DFT results

## TiV3O8 (space group Cc)
r²SCAN+U shifted to the HSE06 gap results
refractive index at 589 nm for light polarized along b: 2.53
n (λ = 589 nm, E at 32° to a): 2.60
RI at 589 nm (49° from the c axis): 2.71